DFT results

crystal; symmetry; functional; result
Ge7S3Se4; R3m, rhombohedral; DFT-PBEsol; "Voigt–Reuss–Hill shear modulus 34.97 GPa; Young's modulus (Voigt–Reuss–Hill average) 85.16 GPa; single-crystal elastic constant C11 121.2 GPa; single-crystal elastic constant C12 27.32 GPa; single-crystal elastic constant C13 31.18 GPa"
GeSi11; P-4m2, tetragonal; PET-OMat-S (machine-learned potential); "Voigt–Reuss–Hill shear modulus 59.08 GPa; Young's modulus (Voigt–Reuss–Hill average) 143.8 GPa; single-crystal elastic constant C11 172.7 GPa; single-crystal elastic constant C12 27.54 GPa; single-crystal elastic constant C13 54.33 GPa; single-crystal elastic constant C33 144.0 GPa"
PbCdSn2Te4; P2/m, monoclinic; BEEF-vdW; "Voigt–Reuss–Hill shear modulus 18.47 GPa; Young's modulus (Voigt–Reuss–Hill average) 47.55 GPa; Poisson's ratio (Hill) 0.287; v_L (polycrystal) 3.064 km s⁻¹; transverse elastic wave velocity in the polycrystal 1.674 km s⁻¹; Debye temperature from elastic wave velocities 172.2 K"
InAl4P5; R3m; GFN1-xTB (tight binding); "Voigt–Reuss–Hill shear modulus 33.35 GPa; Young's modulus (Voigt–Reuss–Hill average) 86.21 GPa; single-crystal elastic constant C11 118.1 GPa; single-crystal elastic constant C12 46.34 GPa; single-crystal elastic constant C13 40.38 GPa; single-crystal elastic constant C33 132.6 GPa"